Compound & Symmetry & Method & Result \\
\hline
BaNi$_{3}$C$_{4}$O$_{12}$ & R32 & r²SCAN+U shifted to the HSE06 gap & refractive index at long wavelengths 1.76; electronic permittivity 3.11; refractive index at 589 nm 1.79; birefringence at long wavelengths 0.178; birefringence at 589 nm 0.189; Abbe number 48 \\
tetragonal bilayer Ruddlesden–Popper Ni$_{2}$La$_{3}$O$_{7}$ & - & r²SCAN+U & theoretical band gap 0.0 eV \\
BaSr2In6 & P6/mmm & r²SCAN & plasma frequency 2.95 eV; rms Fermi velocity 4.30 ×10⁵ m/s; resistivity times mean free path 27.2 ×10⁻¹⁶ Ω m²; lowest plasma frequency 2.80 eV; highest plasma frequency 3.23 eV; resistivity times mean free path along best axis 20.3 ×10⁻¹⁶ Ω m² \\
PdNiLa & Immm & r²SCAN & nearest neighbours (Ni–Ni) 2.27 Å; nearest neighbours (Ni–Pd) 2.48 Å; nearest neighbours (La–Ni) 3.10 Å \\